Calculated properties

HSE06 hybrid DFT run on luzonite Ga0.75Al0.25As (space group #215), Al-site Gd (GdAl), ordered alloy finished: only stable charge = 0.00 e